Computed values

According to DFT-r2SCAN, intermetallic Ca$_5$Al$_5$Sn (P$\bar{6}$m2, no. 187) has an elastic shear modulus of 27.6 GPa, a Young's modulus E of 68.8 GPa, a Poisson's ratio of 0.25, a crystallographic density D$_x$ of 2.71 g cm⁻³, a bulk modulus of 45.5 GPa and an A^U of 0.16.
At the r2SCAN+U+rVV10 level, TlCrGe$_2$Br$_8$ (P$\bar{3}$, no. 147) shows a DOS effective mass m$_d$* of the conduction band of 3.1 m₀, a N$_c$ at 300 K of 1.3e+20 cm^-3, an energy separation to the next conduction band of the same spin of 0.11 eV, an exchange splitting between the conduction band minima of the two spin channels of 1.10 eV, a hole effective mass m$_h$* of 2.7 m₀ and a density of states effective mass of holes of 5.0 m₀.
At the DFT-r2SCAN level, Mo3RhN (Pm-3m) (remark: metallic, and in good metals electrons carry most of the heat) shows a B/G of 2.03, a longitudinal sound velocity v$_L$ of 7.02 km s⁻¹, a transverse sound velocity of 3.83 km s⁻¹, a mean sound velocity v$_m$ of 4.27 km s⁻¹, a Debye temp. of 535 K and a minimum phonon thermal conductivity of 1.4 W/mK.
According to DFT-r2SCAN, O3-NaScO$_2$ has a m$_e$* of 1.20 m₀.
According to r2SCAN+rVV10, sodium silver uranium selenide (NaAgUSe$_3$) (Cmcm, no. 63) has a m$_e$* of 10.00 m₀.
At the DFT-HSE06 level, barium copper telluride (BaCu$_4$Te$_3$) (Cmcm, no. 63) shows a theoretical bandgap energy of 0.5 eV.
At the DFT-r2SCAN level, CaMgAg6 (Pmm2) shows a Fermi-level DOS projected onto Ca 3d orbitals (per eV per Ca atom) of 0.45 and a Fermi-level DOS projected onto Ag 4d orbitals (per eV per Ag atom) of 0.030.
At the DFT-r2SCAN level, strontium zinc silicide (Sr$_2$ZnSi$_3$) (Fmmm, no. 69) shows an optical absorption per unit volume of a small spherical particle in water between 400 and 700 nm of 11 μm²/μm³ and an optical absorption per unit volume of a small spherical particle in water between 700 and 1350 nm of 11 μm²/μm³.
At the DFT-r2SCAN level, copper magnesium sulfide (Cu$_2$MgS$_2$) (P$\bar{3}$m1, no. 164) shows an elastic shear modulus of 41.0 GPa, a Young's modulus E of 107 GPa, a Poisson's ratio of 0.30, a crystallographic density D$_x$ of 4.63 g cm⁻³, a bulk modulus of 90.8 GPa and an A^U of 0.16.
According to r2SCAN+rVV10, Sn$_3$Sb$_2$Se$_6$ (P$\bar{3}$, no. 147) has a DOS at E$_F$ with SOC of 0.04 per eV per atom.
According to r2SCAN+U, PbMoP2O8 (C2/c) has a c-axis electron effective mass of 5.0 m₀ and an effective electron mass along a* of 14 m₀.
At the DFT-r2SCAN level, hafnium niobium cobalt silicide (HfNbCoSi$_2$) (C2/m, no. 12) shows a shortest Co–Si bond length of 2.22 angstrom, a shortest Nb–Si bond length of 2.64 angstrom and a shortest Hf–Si bond length of 2.65 angstrom.